1. CsRbN₆ (I422, tetragonal): HSE06 calculated minimum direct band gap 5.51 eV, calculated E_g (with SOC) 5.51 eV
2. YAtCl₂ (C2/m, monoclinic): HSE06 calculated minimum direct band gap 4.10 eV, calculated E_g (with SOC) 3.24 eV, calculated minimum vertical band gap in the presence of SOC 3.40 eV
3. CrScCu₂O₄ (P3̄m1, trigonal): HSE06 calculated minimum direct band gap 3.60 eV
4. CuP₂Se (Pbca, orthorhombic): HSE06 calculated minimum direct band gap 1.54 eV, calculated E_g (with SOC) 1.46 eV
5. AgFrGeF₆ (P312, trigonal): r2SCAN calculated minimum direct band gap 3.49 eV, calculated E_g (with SOC) 3.36 eV, calculated minimum vertical band gap in the presence of SOC 3.36 eV
6. ErCoO3 (Pnma): HSE06 (remark: 4f levels left out) calculated minimum direct band gap 3.24 eV
7. C₃₆H₁₂F₄N₄ (P1̄, triclinic): HSE06 calculated minimum direct band gap 0.79 eV, calculated E_g (with SOC) 0.77 eV
8. Nd₅O₁₀Te₂Cl₃ (C2/m, monoclinic): HSE06 (remark: 4f levels left out) calculated minimum direct band gap 4.96 eV, calculated E_g (with SOC) 4.76 eV, calculated minimum vertical band gap in the presence of SOC 4.93 eV
9. K2CaYbBi2 (P-4m2): HSE06 calculated minimum direct band gap 1.44 eV, calculated E_g (with SOC) 0.86 eV, calculated minimum vertical band gap in the presence of SOC 0.89 eV
10. KAlSi3O8 (P-1): HSE06 calculated minimum direct band gap 6.92 eV, calculated E_g (with SOC) 6.87 eV
11. Rb2CaCuCl5 (Cmc21): HSE06 calculated minimum direct band gap 4.08 eV, calculated E_g (with SOC) 4.02 eV
12. MoAlIn₂O₆ (R3, rhombohedral): r2SCAN+U calculated minimum direct band gap 1.91 eV
13. UGa₂PbCl₈ (P2/m, monoclinic): HSE06 calculated minimum direct band gap 2.61 eV
14. Mn₂Ca₂O₇ (P1̄, triclinic): HSE06 calculated minimum direct band gap 3.11 eV
15. BaBi6O4(PO4)4 (P-1): HSE06 calculated minimum direct band gap 5.01 eV, calculated E_g (with SOC) 4.36 eV, calculated minimum vertical band gap in the presence of SOC 4.45 eV
16. Ca₅P₈ (C2/m, monoclinic): HSE06 calculated minimum direct band gap 1.91 eV, calculated E_g (with SOC) 1.88 eV
17. MgMnVP₂O₈F₂ (P1̄, triclinic): r2SCAN+U calculated minimum direct band gap 0.45 eV
18. CsNbP₂O₈ (C2/m, monoclinic): GW (G0W0 from r2SCAN) calculated minimum direct band gap 5.48 eV, VBM quasiparticle weight Z 0.76, quasiparticle weight at the conduction band minimum 0.78, calculated E_g (with SOC) 5.39 eV, calculated minimum vertical band gap in the presence of SOC 5.46 eV
19. NiGeTaO₆ (P4₂nm, tetragonal): HSE06 calculated minimum direct band gap 1.74 eV, calculated E_g (with SOC) 1.69 eV
20. SnNiTeO₆ (P3̄1c, trigonal): HSE06 calculated minimum direct band gap 3.85 eV, calculated E_g (with SOC) 3.49 eV
21. RbSbH₂Cl₈ (P1̄, triclinic): HSE06 calculated minimum direct band gap 3.59 eV, calculated E_g (with SOC) 3.39 eV, calculated minimum vertical band gap in the presence of SOC 3.58 eV
22. Cu₂CaSi₈O₂₀ (P4̄2₁c, tetragonal): HSE06 calculated minimum direct band gap 3.32 eV, calculated E_g (with SOC) 3.31 eV
23. AgNa₂AsO₄ (Pmn2₁, orthorhombic): HSE06 calculated minimum direct band gap 3.60 eV, calculated E_g (with SOC) 3.25 eV
24. Cr₂PbK₂O₈ (R3̄m, rhombohedral): HSE06 calculated minimum direct band gap 3.70 eV, calculated E_g (with SOC) 3.42 eV, calculated minimum vertical band gap in the presence of SOC 3.48 eV